Calculated properties

Q: What does r2SCAN on HSE06 geometries give for a complex of an Al dopant on a Zr site and a N dopant on an O site in baddeleyite (zirconium oxide) (charge +3, spin 1/2, on the O site with 3 Zr at a mean 2.09 Å, about C1 symmetry, nucleus: Zr with 6 O at 2.01 to 2.28 Å and 1 N at 2.86 Å, 2.86 Å from the atom with the most spin) (remark: the isotropic part is numerically unsure by about 3 MHz; the isotropic part lacks core polarization; in a test radical the isotropic part was over 25% off the all-electron value)?
A: The isotropic ⁹¹Zr hyperfine coupling a is 3.74 MHz.